compound	symmetry	case	functional	remark	result
NbGe2	P6222	structure optimized with r2SCAN	r2SCAN + Boltzmann transport with a constant mean free path	this method missed its lab check	apparent carrier conc. n_Hall at 295 K (from magnitude of avg. RH) 2.39 ×10²² cm⁻³; ratio of Hall mobility to mean free path (in nm) at 295 K 1.47 cm²/Vs
pristine (110) surface of NiAl	-	tetrakis(dimethylamido)hafnium adsorbed, 0.92 nm² periodic slab, gas held at 10 Pa	transition-state theory on rev-vdW-DF2//r2SCAN+rVV10	not checked against measurements; crowded by its periodic images	log10 of the equilibrium fractional coverage of the molecular (non-dissociated) precursor state at 250 °C, ignoring its reactions -0.4
amorphous MoO3 with 4.1 OH/nm² (model of the native oxide on Mo)	-	tricarbonyl(trimethylenemethane)ruthenium adsorbed on a full inhibitor layer of 3-hexyne (bound by hexyne + H* → C6H11*; 2.7 per nm²), less one molecule per cell,, cell footprint 1.46 nm²	r2SCAN+rVV10	one patch of a glass that a learned potential made	nearest-neighbor distance from the molecule's H to surface O 2.37 Å; vertical distance of the precursor's Ru above the undisturbed layer's highest heavy atom -0.1 Å; Bader net charge of the adsorbate 0.01 e
the reaction WOF* → WO* + F* on W(110)	-	-	r2SCAN+rVV10//rev-vdW-DF2	this method puts whole depositions too far uphill	energy of reaction with all species adsorbed separately 1.09 eV
the gas-phase reaction PEt3 → PEt2 + Et	-	-	PBE0-D3(BJ)	-	length of the P-C bond to the dissociating ligand before dissociation 1.849 Å; total Mayer-Wiberg bond order to the leaving ligand 0.96; inverse compliance constant of the breaking bond 277 N/m; net charge on the dissociating ligand in the undissociated reactant from Bader analysis -0.50 e; De (frozen fragment geometries) 338 kJ/mol
clean Zr-terminated Zr4Al3(10-10) surface (P6/mmm)	-	termination whose next layer down is (Al) at a depth of 0.79 Å, minimal surface unit cell	r2SCAN + Boltzmann transport	this method missed its lab check on pure metals	diffusivity of surface scattering, 1 - p (0 if perfectly specular) 0.206; direction-averaged (ρ − ρ_bulk)·d per surface of a thick film 5.54 μΩ cm nm; one surface's contribution to (ρ − ρ0)d in a thick film with current along [0001] 0.96 μΩ cm nm; one surface's contribution to (ρ − ρ0)d in a thick film with current along [1-210] 10.12 μΩ cm nm; unrelaxed 1 − p, with p the Fuchs specularity parameter (0 for specular reflection) 0.172; surface-scattering contribution to the resistivity–thickness product per surface, thick-film limit, for fully diffuse scattering (p = 0) 26.85 μΩ cm nm
previously bare (111) facet of bixbyite-phase In2O3 on which O atoms at an areal density of 10.1 nm⁻² have each been replaced with 2 F	-	reaction O(surface) + 2 HF(g) → 2 F(surface) + H2O(g), simulation cell with a 1.78 nm² cross-section parallel to the surface	rev-vdW-DF2//r2SCAN+rVV10	not checked against measurements; a rebuilt layer, which a real surface needn't reach	avg. reaction energy, zero to current coverage -1.18 eV; coverage-averaged reaction energy, 6.8 nm⁻² → this coverage -0.85 eV
non-crystalline Si3N4 with areal densities of 4.3 fluorine atoms/nm² and 4.3 NH groups/nm²	-	etch step (*N)SiF3 + HCl(g) → *NH + SiClF3(g) (HCl breaking the last Si-N back bond; once the site has reacted with 2 HF), at the Si atom initially coordinated to three F at 1.57, 1.57 and 1.58 Å and one N at 1.68 Å, breaking the 1.68 Å bond, 1.16 nm² supercell	transition-state theory on HSE06-D3(BJ)//r2SCAN+rVV10	r2SCAN+rVV10 missed its lab check on barriers; its edge-sharing tetrahedra may be unusually reactive; one patch of a glass that a learned potential made; one site of one small amorphous model; the reference surface relaxed to a lower form; the surface is metastable, as it has a lower form	log10 of the forward rate per vacant site (s⁻¹) from the gas at a reactant partial pressure of 1 Torr and 25 °C -11.3; log10 of the forward rate per vacant site (s⁻¹) from the gas at a reactant partial pressure of 1 Torr and 250 °C -5.8; log10 of the forward rate per vacant site (s⁻¹) from the gas at a reactant partial pressure of 1 Torr and 600 °C -2.7; log₁₀ of the surface reaction rate constant k (s⁻¹) from the adsorbed state at 25 °C -7.2; log₁₀ of the surface reaction rate constant k (s⁻¹) from the adsorbed state at 250 °C 0.5; log₁₀ of the surface reaction rate constant k (s⁻¹) from the adsorbed state at 600 °C 4.5
amorphous SiO2 film surface with an areal OH density of 4.1/nm²	-	reaction [C4H9O3P]H* + HfCp(NMe2)3 → [C4H9O3P]Hf(C5H5)(NMe2)2* + HNMe2 (HfCp(NMe2)3 = (cyclopentadienyl)tris(dimethylamido)hafnium) at a full inhibitor layer of butylphosphonic acid (bound by BuPO3H2 + OH* → PC4H10O3* + H2O; 3.4 per nm²), cell footprint 1.45 nm²	optB88-vdW//r2SCAN+rVV10	not checked against measurements; one patch of a glass that a learned potential made; the slab has a lower form; the top may be a constrained point on the way into the layer	ETS relative to the separated reactants -0.76 eV
amorphous InGaZnO_x (In/Ga/Zn molar ratio 4/1/1)	-	O atom (neighbours In at 2.10 Å (which has 5 O), In at 2.20 Å (6 O), In at 2.24 Å (6 O), In at 2.25 Å (6 O); 2.66 Å from the defect) at interstitial H (charge -1; as H on metal; nearest metals Zn at 1.7 Å, In at 2.3 Å, In at 2.4 Å, In at 2.5 Å and In at 3.0 Å)	r2SCAN	such values missed their lab check; a learned potential made the glass; usually not the lowest form at this charge; includes a lasting rearrangement of the glass	NQCC C_Q for ¹⁷O -2.38 MHz; electric-field-gradient (EFG) asymmetry η 0.31
outward diffusion of N at the stepped Ir(211) surface	-	1.4 N atoms/nm², from its most stable site 2.15 to 4.3 Å deep to that up to 2.15 Å deep	r2SCAN+rVV10 + harmonic transition-state theory on rescaled rev-vdW-DF2 geometries and vibrations	-	common logarithm of the first-order rate constant (s⁻¹) at 200 °C -6.3; common logarithm of the first-order rate constant (s⁻¹) at 300 °C -2.9; common logarithm of the first-order rate constant (s⁻¹) at 400 °C -0.5
the aqueous conversion of [Ce(C3H2O4)(H2O)8]⁺ (tricapped trigonal prismatic, doublet, ligand bound by 1 carboxyl O) to [Ce(C3H2O4)(H2O)7]⁺ (square antiprismatic, doublet, ligand bound by 1 carboxyl O)	-	balanced by liquid water; ligand, in any protonation state: malonate	r2SCAN-D4/SMD//B3LYP-D4 with no outer waters	not checked against measurements; Ce's f orbital was held fixed, which can move it by several kJ/mol	change in standard Gibbs free energy at 25 °C 6.5 kJ/mol
aqueous cleavage of the Si-Si bond of SiH-Si under the dimer of a nine-atom cage cut from Si(100) and capped with H (a cluster model of silicon) by water	-	+3 explicit H2O, pure H2O, associative, not the lowest path found	r2SCAN-D4/SMD//B3LYP-D4	this method missed its lab check; the vibrations don't confirm a saddle	activation free energy at 25 °C (largest rise from the reactants or any earlier minimum) 120.7 kJ/mol
AlRu	Pm-3m	isolated 1.48 nm thick (110) slab, 7 monolayers	r2SCAN	magnetic here, unlike the bulk, perhaps spuriously; functionals differ widely on its moments	g(EF), electronic density of states per atom at the Fermi level 0.747 states/(eV atom)
monoclinic ZrO2	-	interstitial F atom (F_{i})	HSE06	-	d_min(F–Zr), q = -1 2.16 Å
amorphous ternary oxide containing indium and zinc in a mole ratio of 1 to 1	-	In atom (neighbours O at 2.14, 2.15, 2.21, 2.24, 2.28 and 2.31 Å; nearest metal Zn at 3.14 Å; 2.59 Å from the defect) at interstitial H (charge +1; as a hydroxyl; nearest metals Zn at 2.5 Å, In at 2.6 Å, In at 2.6 Å, Zn at 2.6 Å and Zn at 2.9 Å)	HSE06 ΔSCF on r2SCAN geometries	not checked against measurements; a learned potential made the glass; includes a lasting rearrangement of the glass; without the cell's charged background, about 0.2 eV higher per unit of positive charge	ΔBE(In 3d) relative to the In mean in the defect-free film 0.40 eV
diamond cubic Si	-	complex of a substitutional Zn dopant and an interstitial Fe atom (Zn_{Si}–Fe_{i}), spin-polarized, total moment 4 μB at charge state 0 and 3 μB at charge state -1	HSE06	such values missed their lab check	full width at half maximum of the emission band at 0 K for electron capture at charge 0 0.10 eV
amorphous InGaZnO_x (In/Ga/Zn molar ratio 5/1/3)	-	O atom (bonded to 2 In and 2 Zn at 1.98 to 2.24 Å), defect-free, melt-quenched sample 4	LAK on r2SCAN geometries	such values missed their lab check; a learned potential made the glass; the sign means little, as η is near 1	NQCC C_Q for ¹⁷O -1.52 MHz
elementary step *SiF4 → *SiF3 + *F on the Ni/Si-terminated (010) facet of NiSi in the cell setting with b < a < c	-	-	RPBE//rev-vdW-DF2	-	intrinsic activation energy of the surface step, from the adsorbed reactant 1.01 eV; transition-state level on the energy profile, with the gas-phase reactant as zero 1.10 eV
amorphous TiO2 film surface with an areal OH density of 4.1/nm²	-	tetrakis(dimethylamido)hafnium adsorbed on a full inhibitor layer of butanethiol (bound by BuSH + OH* → C4H9S* + H2O; 2.7 per nm²), cell footprint 1.46 nm²	transition-state theory on HSE06-D3(BJ)//r2SCAN+rVV10	not checked against measurements; one patch of a glass that a learned potential made; with estimated vibrations	Arrhenius activation energy of molecular desorption at 250 °C 1.87 eV; log10 of the rate coefficient for molecular desorption in s⁻¹ at 150 °C 0.7; log10 of the rate coefficient for molecular desorption in s⁻¹ at 250 °C 4.9; log10 of the rate coefficient for molecular desorption in s⁻¹ at 350 °C 7.8
Zn and Si co-doped wurtzite GaN (16.7% and 16.7% of cation sites, respectively)	-	(0001) growth plane, +2% biaxial strain, disorder represented by a single quasi-random Ga32Zn8Si8N48 supercell	r2SCAN+rVV10	not checked against measurements	electromechanical coupling factor kt² 2.8 %
gaseous TiClBr	-	name: bromochlorotitanium	B2GP-PLYP-D3(BJ)//ωB97X-D3(BJ)	not checked against measurements; a ground state's spin is unsure; the ion may have a lower form	adiabatic electron affinity Eea 1.27 eV; VDE (anion) 1.47 eV
pristine monoclinic HfO2(-111)	-	surface Hf atom (bonded to H and 6 O; 1.3 Å below the adsorbate-free surface's top heavy atom) beside reacted SiH3(NiPr2) (split into C6H16NSi (on O) and H (on Hf)), coverage = 0.76/nm2	PBEsol ΔSCF on r2SCAN+rVV10 geometries	its lab check passed, but had no case like this; its calibration, in a metal, may not carry over; other products may be lower; less sure for a transition metal in a compound	Hf 4f7/2 core-electron binding energy (CEBE) from the adsorbate-free substrate's vacuum level on a scale anchored to one measured line 20.99 eV
alpha-Al2O3	-	complex of the O self-interstitial and the O self-interstitial (O_{i}–O_{i}), charge -1, spin 1/2, about C1 symmetry, nucleus: O with 4 Al at 1.83 to 1.99 Å, 2.29 Å from the atom with the most spin	r2SCAN on HSE06 geometries	this charge is never the stable one; in a test radical the isotropic part was over 25% off the all-electron value	isotropic ¹⁷O HFCC -11.4 MHz; ¹⁷O anisotropic HFCC A_aniso (A∥ = A_iso + 2A_aniso) -3.60 MHz